Simulation summary

1. Ni4InAuZn2 [Cmmm]: PBEsol (remark: doubtful: the cell and its end members may not have kept one structure) ΔH_mix relative to Ni2AuZn (I4/mmm) and Ni2InZn (I4/mmm) -4.769 meV/atom